DFT results

An O atom (bonded to 3 In and 1 Zn; 2.74 Å from the defect) at interstitial H (charge +1; as a hydroxyl; nearest metals Zn at 2.2 Å, Zn at 2.4 Å, Zn at 2.5 Å, In at 2.6 Å and In at 2.7 Å) in a-InZnO (In:Zn = 1:1) was studied in r2SCAN (remark: such values missed their lab check; a learned potential made the glass; includes a lasting rearrangement of the glass), where its C_Q (e²qQ/h) of ¹⁷O equals 2.08 MHz and its electric-field-gradient (EFG) asymmetry η equals 0.86.
Ga-site Mg in wurtzite gallium mononitride (lowest formation energy configuration for each q) was studied in r2SCAN (remark: unreliable, as a carrier is only weakly bound; not checked against measurements), where its formation energy sensitivity to equibiaxial tensile strain in the (001) plane for the defect with charge 0, ∂E_form/∂ε equals -32 meV/%, its strain derivative of the defect formation energy for uniaxial stress along [100] (tensile strain positive), charge state 0, minimum over defect orientations equals -11 meV/% and its dE_f/dε for uniaxial stress ∥ [100] (ε > 0 in tension, q = 0, max. over orientations) equals -11 meV/%.
Within LAK, a tungsten-electrode MIM stack, W(110)/a-HfO2/W(110) (interface no. 1) (remark: one small model of the interface; the same calculation in HSE06 failed its lab check on electron barriers) is found to have a valence band offset between the electrode Fermi level and the oxide VBM of 3.30 eV.
the gas-phase dissociative electron attachment e⁻ + VMe → V + CH3⁻ was studied in r2SCAN-D4//ωB97X-D3(BJ) (remark: not checked against measurements; a ground state's spin is unsure), where its thermodynamic energy threshold E_thr at 0 K equals 2.86 eV.
The 36 Zn atoms in amorphous phase of In-Ga-Zn-O with 5:1:6 cation stoichiometry (no defects, quench #2) was studied in r2SCAN (remark: not checked against measurements; a learned potential made the glass), where its Zn 1s XPS binding energy shift from the all-Zn average (initial-state approximation, mean of the 29 sites coordinated to 4 O) equals 0.01 eV and its Zn 1s XPS binding energy shift from the all-Zn average (initial-state approximation, mean of the 7 sites coordinated to 5 O) equals -0.05 eV.
Within r2SCAN + Boltzmann transport with a constant relaxation time, PbPt2O4 (space group P-1) (r2SCAN structure, axes a < b < c) (remark: this method missed its lab check on Hall coefficients for a constant mean free path; so anisotropic that a polycrystal's value can lie far from the mean) is found to have a direction-averaged ordinary low-field Hall coefficient RH at 295 K (negative for electrons) of 0.839 ×10⁻¹⁰ m³/C.
One HCl molecule in amorphous Si36O75H6 cell representing SiO2 with one OH per six silicon atoms (at the migration bottleneck of one glass model, centred 2.42 Å from the nearest atom before gas insertion, tightest contact 2.29 Å from guest H to host O) was studied in r2SCAN+rVV10 (remark: not checked against measurements; the glass is a bond-switching model; a lower path may be missing), where its energy barrier for permeation from the gas phase to the highest saddle point on the most favourable path through the glass equals 0.30 eV, its migration barrier from the lowest-energy site to the highest saddle point on the most favorable path through the glass equals 0.85 eV and its zero-point contribution to the permeation barrier equals 0.05 eV.
Within HSE06 on r2SCAN+rVV10 geometries, polar orthorhombic (Pca21) ZrO2 with Lu on 3.12% of the cation sites and Nb on 3.12% of the cation sites (stress-free, one quasi-random Zr30LuNbO64 cell, uniform polarization reversal through the tetragonal structure) (remark: not checked against measurements) is found to have an energy barrier to polarisation reversal, ΔEb of 37.1 meV per formula unit.
Within PBEsol + Boltzmann transport, β-molybdenum monoboride (remark: the same calculation in r2SCAN missed its lab check) is found to have a ρa(673 K), phonon-limited of 39.6 micro-ohm cm, a ρph along the b axis at 673 K of 31.2 micro-ohm cm, a phonon-limited electrical resistivity along c at 673 K of 27.0 micro-ohm cm and an orientationally averaged phonon-limited resistivity at 673 K of 31.8 micro-ohm cm.
Hg on In's site in bixbyite In2O3 (space group Ia-3) (in its lowest form at each charge) was studied in r2SCAN (remark: not checked against measurements), where its relaxation volume (charge state -1, electron reservoir at the VBM) equals 6.8 Å³, its defect relaxation volume in charge state -1 at EF = E_CBM equals 1.4 Å³, its min. slope of formation energy vs. (001) biaxial tensile strain across orientational variants of the defect, q = -1, EF = VBM equals -78 meV/%, its largest (most positive) strain derivative of the formation energy among defect orientations, (001) biaxial tension, charge state -1, Fermi level at the valence band maximum equals -61 meV/%, its dE_f/dε for uniaxial stress ∥ [110] (ε > 0 in tension, q = -1, EF = E_VBM, min. over orientations) equals -31 meV/% and its upper limit over orientations of the formation energy vs. tensile strain slope, uniaxial stress along [110], charge -1, Fermi energy at the valence band edge equals -11 meV/%.
Iodoethane adsorbed on clean (110) surface of molybdenum (surface cell area 1.12 nm², p = 10 Pa) was studied in transition-state theory on r2SCAN+rVV10, where its log10 of the equilibrium fractional coverage by the intact molecule at 250 °C, ignoring reactions equals 0.0.
Within r2SCAN-D4//ωB97X-D3(BJ), the gas-phase dissociative electron attachment e⁻ + AlMe(OSiMe3) → AlMe + OSiMe3⁻ (remark: not checked against measurements) is found to have a thermodynamic energy threshold E_thr at 0 K of 1.58 eV.
An O atom (bonded to 2 In, 1 Ga and 1 Zn; 3.09 Å from the defect) at interstitial H (charge +1; as a hydroxyl; nearest metals Ga at 2.5 Å, Zn at 2.5 Å, Zn at 2.7 Å, Ga at 2.7 Å and Ga at 2.8 Å) in InGaZnO4 in the amorphous state was studied in HSE06 on r2SCAN geometries (remark: such values missed their lab check; a learned potential made the glass; includes a lasting rearrangement of the glass), where its C_Q (e²qQ/h) of ¹⁷O equals 2.43 MHz.
The initial uptake of MoO2Cl2 after the inhibitor ethanol (100 Pa; a full layer wherever it stays) on bare Mo(110) vs. AlN(0001) with every outermost Al atom capped, NH2:NH3 = 3:1 (precursor pressure of 10 Pa) was studied in transition-state theory on r2SCAN+rVV10 (no better than guessing on published processes) (remark: this method missed its lab check on sticking probabilities; first steps on ideal surfaces, not a film's selectivity; the limits are for a further step that takes 1 s or no time; this approach missed its lab check on selectivity; uptake on AlN is rough; uptake on Mo(110) is rough), where its lower limit of the common logarithm of the Mo(110)-to-AlN uptake-rate ratio at 250 °C equals 2.1, its lower limit of the common logarithm of the Mo(110)-to-AlN uptake-rate ratio at 400 °C equals 2.9, its lower limit of the common logarithm of the Mo(110)-to-AlN uptake-rate ratio at 550 °C equals 3.4, its upper limit of the common logarithm of the uptake rate on Mo(110) divided by that on AlN, 250 °C equals 5.4, its upper limit of the common logarithm of the uptake rate on Mo(110) divided by that on AlN, 400 °C equals 5.5 and its upper limit of the common logarithm of the uptake rate on Mo(110) divided by that on AlN, 550 °C equals 5.5.
Within LAK on r2SCAN geometries, a Zn atom (bonded to 4 O; 2.67 Å from the defect) at an O vacancy holding two H (charge +2; as one H on metal and a hydroxyl; the missing O was bonded to 1 In, 1 Ga and 2 Zn; nearest metals Zn at 1.8 Å, Zn at 2.0 Å, Ga at 2.2 Å, In at 2.9 Å and Zn at 3.3 Å) in amorphous In-Ga-Zn oxide (In:Ga:Zn = 2:1:2) (remark: such values missed their lab check; a learned potential made the glass) is found to have a ⁶⁷Zn quadrupole coupling C_Q (eQV_zz/h) of -22.4 MHz.
Within ωB97X-D3(BJ), gaseous SiCl2(AsH3)⁻ (doublet, in loosely held pieces, anion of: (arsine)dichlorosilicon) is found to have a smallest Si–Cl separation of 2.199 Å and a Si–As distance of 3.257 Å.